Calculated properties

VWCr (space group I4mm) by r²SCAN => bare plasma frequency ω_pl 6.14 eV, root-mean-square Fermi velocity 6.97 ×10⁵ m/s, product of electrical resistivity ρ and carrier mean free path λ 9.37 ×10⁻¹⁶ Ω m², lowest plasma frequency ω_p 5.62 eV, largest intraband plasma frequency 6.38 eV, best-axis ρλ 8.69 ×10⁻¹⁶ Ω m²
hexagonal Zr₆MnSb₂ (zirconium manganese antimonide) (space group #189) by r²SCAN => bare plasma frequency ω_pl 2.03 eV, root-mean-square Fermi velocity 2.51 ×10⁵ m/s, product of electrical resistivity ρ and carrier mean free path λ 32.3 ×10⁻¹⁶ Ω m², lowest plasma frequency ω_p 1.18 eV, largest intraband plasma frequency 3.10 eV, best-axis ρλ 14.0 ×10⁻¹⁶ Ω m²
trigonal CaPdAsO₆ (space group #149) by r²SCAN => bare plasma frequency ω_pl 0.98 eV, root-mean-square Fermi velocity 0.92 ×10⁵ m/s, product of electrical resistivity ρ and carrier mean free path λ 51.4 ×10⁻¹⁶ Ω m², lowest plasma frequency ω_p 0.94 eV, largest intraband plasma frequency 1.03 eV, best-axis ρλ 47.8 ×10⁻¹⁶ Ω m²
CoPd6Pt (space group C2/m) by r²SCAN => bare plasma frequency ω_pl 4.40 eV, root-mean-square Fermi velocity 3.08 ×10⁵ m/s, product of electrical resistivity ρ and carrier mean free path λ 10.2 ×10⁻¹⁶ Ω m², lowest plasma frequency ω_p 4.15 eV, largest intraband plasma frequency 4.57 eV, best-axis ρλ 9.55 ×10⁻¹⁶ Ω m²
monoclinic K₂MgU₂Te₆ (potassium magnesium uranium telluride) (space group #12) by r2SCAN+rVV10 => bare plasma frequency ω_pl 0.22 eV, root-mean-square Fermi velocity 0.89 ×10⁵ m/s, lowest plasma frequency ω_p 0.02 eV, largest intraband plasma frequency 0.30 eV, best-axis ρλ 554 ×10⁻¹⁶ Ω m², current spin polarization 100 %
monoclinic NiPd₅As₄ (nickel palladium arsenide) (space group #12) by r²SCAN => bare plasma frequency ω_pl 4.36 eV, root-mean-square Fermi velocity 5.57 ×10⁵ m/s, product of electrical resistivity ρ and carrier mean free path λ 15.2 ×10⁻¹⁶ Ω m², lowest plasma frequency ω_p 3.81 eV, largest intraband plasma frequency 4.78 eV, best-axis ρλ 12.9 ×10⁻¹⁶ Ω m²
rhombohedral In-Ga compound In₆Ga₇ (space group #166) by r²SCAN => bare plasma frequency ω_pl 8.54 eV, root-mean-square Fermi velocity 12.1 ×10⁵ m/s, product of electrical resistivity ρ and carrier mean free path λ 8.47 ×10⁻¹⁶ Ω m², lowest plasma frequency ω_p 7.98 eV, largest intraband plasma frequency 8.81 eV, best-axis ρλ 8.05 ×10⁻¹⁶ Ω m²
cubic ordered V₃Sn₀.₅Ge₀.₅ (space group #200) by r²SCAN => bare plasma frequency ω_pl 2.56 eV, root-mean-square Fermi velocity 1.65 ×10⁵ m/s, product of electrical resistivity ρ and carrier mean free path λ 13.9 ×10⁻¹⁶ Ω m², current spin polarization 0.0 %
monoclinic NiCo₅Te₁₂ (nickel cobalt telluride) (space group #12) by r2SCAN+rVV10 => bare plasma frequency ω_pl 3.61 eV, root-mean-square Fermi velocity 5.49 ×10⁵ m/s, product of electrical resistivity ρ and carrier mean free path λ 21.6 ×10⁻¹⁶ Ω m², lowest plasma frequency ω_p 1.78 eV, largest intraband plasma frequency 4.26 eV, best-axis ρλ 15.5 ×10⁻¹⁶ Ω m²
tetragonal Ca-In compound Ca₈In (space group #139) by r²SCAN => bare plasma frequency ω_pl 2.98 eV, root-mean-square Fermi velocity 4.43 ×10⁵ m/s, product of electrical resistivity ρ and carrier mean free path λ 26.7 ×10⁻¹⁶ Ω m², lowest plasma frequency ω_p 2.89 eV, largest intraband plasma frequency 3.13 eV, best-axis ρλ 24.8 ×10⁻¹⁶ Ω m²
tetragonal Mo-Ni-Ga compound MoNi₉Ga₂ (space group #123) by r²SCAN => bare plasma frequency ω_pl 2.26 eV, root-mean-square Fermi velocity 2.56 ×10⁵ m/s, product of electrical resistivity ρ and carrier mean free path λ 29.4 ×10⁻¹⁶ Ω m², lowest plasma frequency ω_p 1.71 eV, largest intraband plasma frequency 2.49 eV, best-axis ρλ 24.7 ×10⁻¹⁶ Ω m²
HgIn4Te3 (space group P2/c) by r2SCAN+rVV10 => bare plasma frequency ω_pl 2.73 eV, root-mean-square Fermi velocity 5.17 ×10⁵ m/s, product of electrical resistivity ρ and carrier mean free path λ 36.7 ×10⁻¹⁶ Ω m², lowest plasma frequency ω_p 2.60 eV, largest intraband plasma frequency 2.88 eV, best-axis ρλ 34.0 ×10⁻¹⁶ Ω m²
hexagonal Ta₄SnB₃ (tantalum tin boride) (space group #194) by r²SCAN => bare plasma frequency ω_pl 3.89 eV, root-mean-square Fermi velocity 6.13 ×10⁵ m/s, product of electrical resistivity ρ and carrier mean free path λ 23.0 ×10⁻¹⁶ Ω m², lowest plasma frequency ω_p 3.26 eV, largest intraband plasma frequency 4.17 eV, best-axis ρλ 20.3 ×10⁻¹⁶ Ω m²
trigonal Sr-Ca-Mg compound Sr₃Ca₂Mg₄ (space group #164) by r²SCAN => bare plasma frequency ω_pl 3.13 eV, root-mean-square Fermi velocity 3.88 ×10⁵ m/s, product of electrical resistivity ρ and carrier mean free path λ 21.3 ×10⁻¹⁶ Ω m², lowest plasma frequency ω_p 3.00 eV, largest intraband plasma frequency 3.38 eV, best-axis ρλ 19.3 ×10⁻¹⁶ Ω m²
tetragonal Nb-Ni-Ru-Zn compound NbNiRuZn (space group #119) by r²SCAN => bare plasma frequency ω_pl 4.36 eV, root-mean-square Fermi velocity 5.27 ×10⁵ m/s, product of electrical resistivity ρ and carrier mean free path λ 13.8 ×10⁻¹⁶ Ω m², lowest plasma frequency ω_p 2.20 eV, largest intraband plasma frequency 6.89 eV, best-axis ρλ 5.61 ×10⁻¹⁶ Ω m²
rhombohedral NiPt₃B (nickel platinum boride) (space group #166) by r²SCAN => bare plasma frequency ω_pl 3.57 eV, root-mean-square Fermi velocity 4.95 ×10⁵ m/s, product of electrical resistivity ρ and carrier mean free path λ 21.2 ×10⁻¹⁶ Ω m², lowest plasma frequency ω_p 3.39 eV, largest intraband plasma frequency 3.91 eV, best-axis ρλ 18.6 ×10⁻¹⁶ Ω m²
monoclinic Cu₂Au₆Ge (copper gold germanide) (space group #12) by r²SCAN => bare plasma frequency ω_pl 6.27 eV, root-mean-square Fermi velocity 8.93 ×10⁵ m/s, product of electrical resistivity ρ and carrier mean free path λ 11.8 ×10⁻¹⁶ Ω m², lowest plasma frequency ω_p 5.91 eV, largest intraband plasma frequency 6.64 eV, best-axis ρλ 11.2 ×10⁻¹⁶ Ω m²
orthorhombic Mn₂CoSb (manganese cobalt antimonide) (space group #44) by r²SCAN => bare plasma frequency ω_pl 2.41 eV, root-mean-square Fermi velocity 2.46 ×10⁵ m/s, product of electrical resistivity ρ and carrier mean free path λ 22.8 ×10⁻¹⁶ Ω m², lowest plasma frequency ω_p 1.89 eV, largest intraband plasma frequency 2.96 eV, best-axis ρλ 15.5 ×10⁻¹⁶ Ω m²
TiNb2Ga4 (space group I4/mmm) by r²SCAN => bare plasma frequency ω_pl 2.20 eV, root-mean-square Fermi velocity 3.85 ×10⁵ m/s, product of electrical resistivity ρ and carrier mean free path λ 41.7 ×10⁻¹⁶ Ω m², lowest plasma frequency ω_p 2.15 eV, largest intraband plasma frequency 2.30 eV, best-axis ρλ 38.0 ×10⁻¹⁶ Ω m²
monoclinic NiTi₂S₄ (nickel titanium sulfide) (space group #8) by r²SCAN => bare plasma frequency ω_pl 0.63 eV, root-mean-square Fermi velocity 1.97 ×10⁵ m/s, product of electrical resistivity ρ and carrier mean free path λ 277 ×10⁻¹⁶ Ω m², lowest plasma frequency ω_p 0.45 eV, largest intraband plasma frequency 0.76 eV, best-axis ρλ 206 ×10⁻¹⁶ Ω m²
Ti2VFe (space group P4/mmm) by r²SCAN => bare plasma frequency ω_pl 2.87 eV, root-mean-square Fermi velocity 2.39 ×10⁵ m/s, product of electrical resistivity ρ and carrier mean free path λ 17.7 ×10⁻¹⁶ Ω m², lowest plasma frequency ω_p 2.67 eV, largest intraband plasma frequency 2.97 eV, best-axis ρλ 16.4 ×10⁻¹⁶ Ω m²
orthorhombic YFe₄Si (yttrium iron silicide) (space group #65) by r²SCAN => bare plasma frequency ω_pl 2.59 eV, root-mean-square Fermi velocity 2.73 ×10⁵ m/s, product of electrical resistivity ρ and carrier mean free path λ 21.8 ×10⁻¹⁶ Ω m², lowest plasma frequency ω_p 1.81 eV, largest intraband plasma frequency 3.05 eV, best-axis ρλ 16.2 ×10⁻¹⁶ Ω m²
Nb4SnB3 (space group P63/mmc) by r²SCAN => bare plasma frequency ω_pl 3.66 eV, root-mean-square Fermi velocity 5.75 ×10⁵ m/s, product of electrical resistivity ρ and carrier mean free path λ 23.9 ×10⁻¹⁶ Ω m², lowest plasma frequency ω_p 2.82 eV, largest intraband plasma frequency 4.01 eV, best-axis ρλ 20.1 ×10⁻¹⁶ Ω m²
orthorhombic Sc₂NiP (scandium nickel phosphide) (space group #38) by r²SCAN => bare plasma frequency ω_pl 3.00 eV, root-mean-square Fermi velocity 3.52 ×10⁵ m/s, product of electrical resistivity ρ and carrier mean free path λ 20.4 ×10⁻¹⁶ Ω m², lowest plasma frequency ω_p 2.08 eV, largest intraband plasma frequency 4.11 eV, best-axis ρλ 11.7 ×10⁻¹⁶ Ω m²